Simulation summary

NaCl-type MgO with 1 Be substituted for Mg per 16 formula units, (111) film coherently strained by -1% in plane, Cm space group | r2SCAN+rVV10 (remark: not checked against measurements) | mean magnesium–ligand distance 2.078 Å | minimum bond length around Mg 2.027 Å | Mg effective coordination number 5.9 | maximum displacement of magnesium atoms from their ideal sites 0.08 Å | mean beryllium–ligand distance 1.672 Å | minimum bond length around Be 1.671 Å
NaCl-type MgO–BeO superlattice with (001) orientation, alternating 1 and 1 cation planes, zero stress, space group P21 | r2SCAN+rVV10 (remark: not checked against measurements; the rock-salt cell is probably only metastable) | mean magnesium–ligand distance 2.094 Å | minimum bond length around Mg 2.022 Å | Mg effective coordination number 5.8 | maximum displacement of magnesium atoms from their ideal sites 0.17 Å | mean beryllium–ligand distance 1.559 Å | minimum bond length around Be 1.550 Å